HfWTi3C5 (R3m), -1.5% biaxial strain in the (0001) plane, other dimensions held by GGA-PBE -> DOS within ~0.2 eV of EF 0.220 states/eV per atom, energy relative to the unstrained structure 10.33 meV atom⁻¹, mean in-plane stress (negative in compression) -10.51 GPa
W6RhPt (P4/mmm), +1% biaxial strain in the (001) plane by DFT-LDA -> DOS within ~0.2 eV of EF 0.912 states/eV per atom
Zr4Cu4HgGe (No. 65), -1% biaxial strain in the (010) plane by GGA-PBEsol -> DOS within ~0.2 eV of EF 0.744 states/eV per atom, energy relative to the unstrained structure 2.114 meV atom⁻¹, mean in-plane stress (negative in compression) -2.043 GPa
Pt3CoGeSi3 (No. 6), -0.5% biaxial strain in the (001) plane by rev-vdW-DF2 -> DOS within ~0.2 eV of EF 0.290 states/eV per atom
Mn2Co4GaPb (No. 166) by GGA-PBE -> DOS within ~0.2 eV of EF 0.455 states/eV per atom, spin polarisation in the vicinity of the Fermi level 67.39 %, maximum local spin moment 2.928 μB
hexagonal NiSe (P63/mmc), at 7.5 GPa by WC -> DOS within ~0.2 eV of EF 0.607 states/eV per atom, mean magnitude of the group velocity on the Fermi surface 4.283 10⁵ m/s
MoO2Se (No. 123) by GGA-PBE (remark: doubtful) -> DOS within ~0.2 eV of EF 0.181 states/eV per atom, mean magnitude of the group velocity on the Fermi surface 4.694 10⁵ m/s
WVSi2 (No. 25) by r²SCAN+rVV10 -> DOS within ~0.2 eV of EF 0.518 states/eV per atom
Ge2SbGaTe5 (No. 156), +1.6% biaxial strain in the (0001) plane by DFT-LDA (remark: doubtful) -> DOS within ~0.2 eV of EF 0.243 states/eV per atom
Pb3Si (No. 160) by r²SCAN -> DOS within ~0.2 eV of EF 0.232 states/eV per atom, mean magnitude of the group velocity on the Fermi surface 6.635 10⁵ m/s
CdI2-type PdTe2, -3% biaxial strain in the (0001) plane, other dimensions held by WC -> DOS within ~0.2 eV of EF 0.470 states/eV per atom
WReSe4 (P-6m2) by GGA-PBE -> DOS within ~0.2 eV of EF 0.562 states/eV per atom
Na2MnCoAs2 (No. 115), +1.6% biaxial strain in the (110) plane by GGA-PBEsol (remark: doubtful) -> DOS within ~0.2 eV of EF 0.655 states/eV per atom, spin polarisation in the vicinity of the Fermi level 3.37 %, maximum local spin moment 2.451 μB, energy relative to the unstrained structure 2.640 meV atom⁻¹, mean in-plane stress (negative in compression) 1.498 GPa
Sb4S3Te3 (No. 71) by GGA-PBE -> DOS within ~0.2 eV of EF 0.603 states/eV per atom
Nb2S2SeTe (No. 156) by PBE+D3(BJ) -> DOS within ~0.2 eV of EF 1.010 states/eV per atom
TiWN (No. 8) by DFT-LDA -> DOS within ~0.2 eV of EF 0.368 states/eV per atom
CsCl-type AgI (Pm-3m) by DFT-LDA (remark: doubtful) -> DOS within ~0.2 eV of EF 0.139 states/eV per atom
Nb2CGe (No. 166), on the lattice of Nb2CSi by LAK -> DOS within ~0.2 eV of EF 0.516 states/eV per atom, mean magnitude of the group velocity on the Fermi surface 5.094 10⁵ m/s
PbZrNAs (No. 156), at 1 GPa by r²SCAN -> DOS within ~0.2 eV of EF 0.383 states/eV per atom, mean magnitude of the group velocity on the Fermi surface 7.487 10⁵ m/s
SbVTe4 (No. 187) by r²SCAN -> DOS within ~0.2 eV of EF 0.384 states/eV per atom, spin polarisation in the vicinity of the Fermi level 22.24 %, maximum local spin moment 1.272 μB
SrVBi2 (I4/mmm) by r²SCAN -> DOS within ~0.2 eV of EF 0.350 states/eV per atom, spin polarisation in the vicinity of the Fermi level 78.00 %, maximum local spin moment 2.721 μB
NbSi3C2Ge2 (Amm2) by SCAN -> DOS within ~0.2 eV of EF 0.293 states/eV per atom
Ge2Ga2Te5 (No. 164), +2.4% biaxial strain in the (0001) plane by DFT-LDA (remark: doubtful) -> DOS within ~0.2 eV of EF 0.413 states/eV per atom
EuAgAs (No. 194) by GGA-PBE (remark: doubtful) -> DOS within ~0.2 eV of EF 0.562 states/eV per atom, spin polarisation in the vicinity of the Fermi level 94.15 %